Computed values

- hexagonal PbKSb (No. 186): DFT-HSE06 theoretical least direct gap 0.83 eV, density 5.27 g/cm³, energy above competing phases -24 meV/atom
- SrGa2Se4 (Cc): DFT-HSE06 theoretical least direct gap 3.07 eV
- tetragonal Rb2PoF6 (No. 87): PBE0 theoretical least direct gap 7.17 eV, density 3.22 g/cm³
- hexagonal LiKSiF6 (No. 186): r²SCAN0 theoretical least direct gap 11.56 eV, density 2.68 g/cm³, energy above competing phases 44 meV/atom